Simulation summary

Task: estimate the B3LYP-D4/C-PCM result for the first intermediate in the aqueous cleavage of the Si-N bond of Si(NHSiH3)2F-NHSiH3 (a cluster model of silicon nitride) by HF with acetic acid (3 further explicit waters, etchant at 1 mol/L, its parts already together, associative path; at this point: adduct).
Answer: Si-N bond distance (bond to the leaving group) 1.733 Å